CaS(100) with a Li2S(111) overlayer / r²SCAN+rVV10 / interfacial work of separation: 0.417 J/m² / shortest nearest-neighbour distance across the interface: 2.48 Å / interface dipole (ID): -0.312 eV
Si/Ge0.5625Si0.4375 heterojunction, (001) orientation, at the in-plane lattice constant of Si0.6875Ge0.3125 / HSE06+SOC / CBO (Ge0.5625Si0.4375 − Si): 0.394 eV / VBO (Si − Ge0.5625Si0.4375): -0.427 eV / calculated bandgap of Si: 0.918 eV / calculated bandgap of Ge0.5625Si0.4375: 0.885 eV
Fm-3m Al(111) on P3121 GaPO4(0001) / r²SCAN+rVV10 / shortest nearest-neighbour distance across the interface: 1.85 Å / interface dipole (ID): -1.45 eV
SiC(110) [F-43m] on a GeS(001) substrate, lattice match 2 / r²SCAN+rVV10 with HSE06 band edges / VBO (SiC − GeS): -0.299 eV / CBO (SiC − GeS): 0.236 eV
vertical TeO2/SnS2 heterostructure of monolayers / r²SCAN+rVV10 with HSE06 band edges / CBO (TeO2 − SnS2): 1.97 eV
Bi4Se3(0001) contact on AlGa3N4(010) [wurtzite (11-20)] / r²SCAN+rVV10 with HSE06 band edges (remark: this method failed a lab check: a barrier's change between two metals on one substrate) / n-type barrier height: 1.91 eV / p-type barrier height: 1.82 eV
CsF(100) on a PbZrO3(001) substrate / r²SCAN+rVV10 with HSE06 band edges / VBO (CsF − PbZrO3): -2.96 eV / CBO (CsF − PbZrO3): 0.855 eV
vertical Bi2Te2S/ZrNCl heterostructure of monolayers / r²SCAN+rVV10 with HSE06 band edges (remark: this method failed a lab check: barrier for holes) / VBO (ZrNCl − Bi2Te2S): -1.77 eV
BaZrO3(100) with a Tb(10-10) overlayer / r²SCAN+rVV10 / shortest nearest-neighbour distance across the interface: 2.35 Å / interface dipole (ID): 1.36 eV
AlInAs2(100) [zincblende (110)] with a FeB(110) overlayer / r²SCAN+rVV10 (remark: this method failed a lab check: work of separation) / interfacial work of separation: 1.80 J/m²
interface between CuZn(110) and Y2SiO5(−111) / r²SCAN+rVV10 with HSE06 band edges / n-type barrier height: 2.84 eV
P63mc GaN(11-20) on P2/c YTaO4(001) / r²SCAN+rVV10 / interfacial work of separation: 2.53 J/m² / shortest nearest-neighbour distance across the interface: 1.87 Å / interface dipole (ID): -0.560 eV
vertical MgCl2/BiOI heterostructure of monolayers / r²SCAN+rVV10 / binding energy per unit area: 9.49 meV Å⁻² / interlayer distance: 3.64 Å / interfacial dipole shift: -0.0449 eV
Ti2AlN(0001) contact on CaZn2As2(0001) / r²SCAN+rVV10 with HSE06 band edges (remark: this method failed a lab check: a barrier's change between two metals on one substrate) / n-type barrier height: 0.538 eV / p-type barrier height: 0.676 eV
PtSi deposited on BP(110) / r²SCAN with HSE06 band edges (remark: this method failed a lab check: a barrier's change between two contacts on one III–V crystal; this method failed a lab check: a barrier's change between two nitrides or other such compounds on Si or Ge) / n-type barrier height: 1.44 eV / p-type barrier height: 0.507 eV
Ag3Sn(001) contact on La2SiO5(10-1) / r²SCAN+rVV10 with HSE06 band edges (remark: this method failed a lab check: a barrier's change between two metals on one substrate) / n-type barrier height: 2.89 eV / p-type barrier height: 3.35 eV
Sb2Se3(100) with a Ba3SnO(100) overlayer / r²SCAN+rVV10 / shortest nearest-neighbour distance across the interface: 3.12 Å / interface dipole (ID): -1.57 eV
ordered In0.25Al0.75Sb (space group P-43m, No. 215) / r²SCAN+rVV10 / ΔE_f: -0.22 eV atom⁻¹
HfSiO4(100) with a TiAl(001) overlayer / r²SCAN+rVV10 (remark: this method failed a lab check: work of separation) / interfacial work of separation: 2.12 J/m²
CdO(100) with a hexagonal GaN(10-10) overlayer / r²SCAN+rVV10 / interfacial work of separation: 1.46 J/m² / shortest nearest-neighbour distance across the interface: 1.95 Å / interface dipole (ID): 1.86 eV
Fm-3m NaCl(100) on R-3m Ba3P2O8(0001) / r²SCAN+rVV10 / interfacial work of separation: 0.275 J/m² / shortest nearest-neighbour distance across the interface: 2.57 Å / interface dipole (ID): 1.16 eV
Co6GaSn (112) (space group P4/mmm, No. 123) / r²SCAN / E_surf: 1.59 J/m²
Cu(111) contact on CaIn2P2(0001) / r²SCAN+rVV10 with HSE06 band edges (remark: this method failed a lab check: a barrier's change between two metals on one substrate) / n-type barrier height: 1.21 eV / p-type barrier height: -0.0712 eV
GaGeTe on MoSi2N4 / r²SCAN+rVV10 with HSE06 band edges / CBO (GaGeTe − MoSi2N4): -0.177 eV